Formula  Symmetry  System  Method  Remark  Result
V5S8  C2/m, monoclinic  Ta_V center (site 2 of 3), 1-in-10 replacement  PBEsol  -  substitution energy E_sub -0.07 eV
Ti3WIr2  P4/mmm, tetragonal  -  optPBE-vdW  -  N(E) within ~0.2 eV of EF 0.668 states/eV per atom
Ba3SrTa2O9  P-3m1  S substituting for O (6-fold site), 1 in 27  r2SCAN+D3(BJ)-ATM  -  substitution energy E_sub 2.67 eV
orthorhombic YNiO3 perovskite  -  -  r²SCAN  -  magnetic moment per atom 0.20 Bohr magnetons per atom
Co2PtNi3  Amm2, orthorhombic  -  HSE06  doubtful: it includes the strain energy of another functional's geometry  heat of formation -0.14 eV per atom
Sn2S3Te  P3m1  neutral Te vacancy, 24-atom cell  r2SCAN+D3(BJ)  -  N(E) within ~0.4 eV of EF 0.266 states/eV per atom
ScGe2Sb3Te8  Cm, monoclinic  isolated sheet, 1-layer-thick film  PBEsol  doubtful  electron affinity χ 4.48 eV
TaNb2N3  P-3m1  Bi substituting for Nb (site 1 of 2), 1 in 16  HSE06  -  N(E) within ~0.4 eV of EF 0.155 states/eV per atom
La3BiSe2  P-3m1, trigonal  (10-10) surface plane, slab thickness = 15.2 Å  HSE06  -  workfunction 2.98 eV
Hf2BN  Cmcm, orthorhombic  -  r2SCAN+SOC  doubtful: it includes the strain energy of another functional's geometry  heat of formation -1.34 eV per atom
TiMnSb  Pnma, orthorhombic  (100) surface plane, slab thickness = 13.4 Å  r²SCAN  doubtful  workfunction 3.74 eV
TaRuCo  P63/mmc, hexagonal  (10-10) surface plane, slab thickness = 14.6 Å  r²SCAN  -  surface formation energy 2.58 J/m^2
SrCuO2  Cmcm, orthorhombic  -  HSE06  doubtful: it includes the strain energy of another functional's geometry  heat of formation -1.67 eV per atom
HfAu2Al  P63/mmc, hexagonal  (10-10) surface plane, slab thickness = 3.8 Å  MACE-MPA-0 (machine-learned potential)  -  surface formation energy 1.51 J/m^2
trirutile Ta2VO6  -  Bi_V center, 1-in-4 replacement  HSE06  not the ground state; doubtful: the moment doesn't fit the electron count, so bands are partly filled on this k-mesh  calculated maximum bandgap in the neighbourhood of the Fermi energy 1.314 eV; calculated ε(lowest unoccupied) − ε(highest occupied) 0.000 eV; total spin moment ms of the cell 9.249 μ_B; highest spin moment of any atom 2.574 μ_B
Y3Sb2Se  P-3m1, trigonal  (11-20) surface plane, slab thickness = 8.5 Å  HSE06  -  N(E) within ~0.2 eV of EF 0.364 states/eV per atom
SrPdAu4  P-6m2, hexagonal  -  r2SCAN+rVV10  doubtful  N(E) within ~0.4 eV of EF 0.247 states/eV per atom
IrBiO4  P-1  neutral Ir-on-Bi antisite, 36-atom supercell, elemental reference states  PET-OMat-S (machine-learned potential)  -  E_f 2.93 eV
CrFeSi  F-43m, cubic  (110) surface plane, slab thickness = 5.6 Å  PBEsol  -  workfunction 4.82 eV
Ti8Al2C3NO2  Cm, monoclinic  -  MACE-MPA-0 (machine-learned potential)  -  modulus of rigidity (Hill average) 87.89 GPa; E_VRH 220.3 GPa; highest Γ-point phonon frequency of the simulation cell 636.1 cm⁻¹; mixing enthalpy with respect to P-6m2 Ti4AlC2O and P-6m2 Ti4AlN2O -2.859 meV/atom; νH 0.253; longitudinal wave speed cL in a polycrystal 7.626 km/s
La2NiAgZn  P21/m  (010) surface, 9.0 Å film  r²SCAN  -  workfunction 3.18 eV
V2AlN  R-3m, rhombohedral  -  PBEsol  -  heat of formation -0.83 eV per atom
ZrGeO4  I41/a, tetragonal  Re_Ge center, 1-in-8 replacement  WC  doubtful: it includes the strain energy of another functional's geometry  substitution energy E_sub 2.67 eV
CaHOAt  C2/m, monoclinic  Se_At center, 1-in-8 replacement  HSE06  -  calculated maximum bandgap in the neighbourhood of the Fermi energy 2.554 eV; calculated ε(lowest unoccupied) − ε(highest occupied) 0.000 eV
AsOF  Cc, monoclinic  Ge_As center, 1-in-12 replacement  HSE06  -  calculated maximum bandgap in the neighbourhood of the Fermi energy 2.551 eV; calculated ε(lowest unoccupied) − ε(highest occupied) 2.460 eV; total spin moment ms of the cell 1 μ_B
Zr2Nb  P4/nmm, tetragonal  neutral Zr_Nb center, 24 atoms per supercell  SG4  -  N(E) within ~0.4 eV of EF 1.497 states/eV per atom
Pd4Ag2Cu3  C2/m, monoclinic  neutral H_i center, 36-atom host supercell, chemical potentials taken from the elemental phases  HSE06  doubtful: it includes the strain energy of another functional's geometry  E_f -0.25 eV
ScIBr  P21/m  Se substituting for Br, 1 in 8  rVV10  -  substitution energy E_sub -0.15 eV
D022 VAl3  -  Ga_V center, 1-in-9 replacement  HSE06  -  substitution energy E_sub 3.30 eV
MnPbTeO6  P312, trigonal  (11-20) surface plane, slab thickness = 7.7 Å  r²SCAN  not the ground state  magnetic moment per atom 0.33 Bohr magnetons per atom
ZrPdZn11  P-1, triclinic  neutral Pd_Zn center (next to 1 Pd, 9 Zn and 2 Zr), 26 atoms per supercell  HSE06  -  N(E) within ~0.4 eV of EF 0.282 states/eV per atom
VP2O7  P1, triclinic  neutral Va_O center (site 1 of 4), 40 atoms per supercell  HSE06  -  calculated maximum bandgap in the neighbourhood of the Fermi energy 3.306 eV; calculated ε(lowest unoccupied) − ε(highest occupied) 3.306 eV; total spin moment ms of the cell 6 μ_B; highest spin moment of any atom 1.550 μ_B